Simulation summary

| crystal | case | functional | remark | result |
|---|---|---|---|---|
| reaction Co(acac)3* → Co(CH3C(O)CHC(CH2)O)(acac)2* + H* on Co/Si-terminated CoSi(100) precovered with 3.8 I per nm² | 1.56 nm² cell, acac: acetylacetonate | rev-vdW-DF2 | the search may have missed a lower arrangement of the layer | C–H distance in the transition state, breaking bond 1.55 Å; magnitude of the TS imaginary frequency with the slab atoms held fixed 1002 1/cm; net atomic Bader charges summed over the adsorbate in the transition state -0.83 e; change in forward activation energy on including zero-point energy -0.15 eV |
| Si0.5Ge0.5(100), with OH on each dimer's Si and H on its Ge, on alternate sides of the row | C atom (in C2H5Zn; bonded to 3 H and C) of reacted ZnEt2 (split into C2H5Zn (on Ge and O) and C2H5 (on Si)), coverage 0.82 per nm² | HSE06 ΔSCF on r²SCAN+rVV10 geometries | not checked against measurements; one random arrangement of the alloy; other products may be lower | C 1s binding energy shift vs. C bonded to 3 H and C in gas-phase DEZ -0.78 eV |
| SiHI3 adsorbed on Mo/Si-terminated tetragonal MoSi2(110) | - | RPBE//rev-vdW-DF2 | the same calculation in rev-vdW-DF2 missed its lab check on binding energies; some starts fell apart, so it may be short-lived | harmonic Gibbs free energy of adsorption at 10 Pa and 200 °C -0.04 eV; harmonic Gibbs free energy of adsorption at 10 Pa and 300 °C 0.24 eV; harmonic Gibbs free energy of adsorption at 10 Pa and 400 °C 0.51 eV |
| hydroxylated α-cristobalite SiO2(101) (single silanols, 4.9 OH/nm²) | band of the Si-O stretch of OH bonded to Si (mixed with the motion of the slab's own bonds; one mode per cell) at the reacting site before the step O-MoCl4* + H2S → O-MoCl3(SH)* + HCl (earlier: MoCl5 binds at O-H and loses Cl as HCl), 1.6 nm² surface cell | DFT-PBEsol | not checked against measurements | integrated IR absorption intensity per cell, polarised along the surface normal 21 km/mol |